tungsten sulfide (WS2) (P63/mmc, #194), (0001) biaxial strain, ε = +2% by CHGNet 0.3.0+D3(BJ) (machine-learned potential) -> energy difference ΔE with respect to the unstrained lattice 9.473 meV per atom, direction-averaged in-plane stress σip (positive for tension) 3.963 GPa
tantalum niobium sulfide (Ta3NbS10) (P4mm, #99) by MACE-MPA-0 (machine-learned potential) -> E_form -0.49 eV/atom